DFT results

At the r2SCAN level, Li6HfTi2N6 (P-3) shows a distance to the next valence band of 0.00 eV.
At the r2SCAN level, Li₃PrP₂ (P-3m1) shows a distance to the next valence band of 0.10 eV.